At the DFT (r2SCAN) level, substitutional Bi on the Hf site in ordered Hf0.5Zr0.5SiO4 [I-4m2, #119] (1 out of 4) shows a M_tot per cell of 1 μ_B and a largest local spin magnetic moment μ_spin of 0.155 μ_B. At the PBE+D3(BJ) level, the AlAs3GaIn(11-20) surface [P3m1, #156] (6.2 Å thick film) shows a CBM depth below vacuum of 4.7 eV.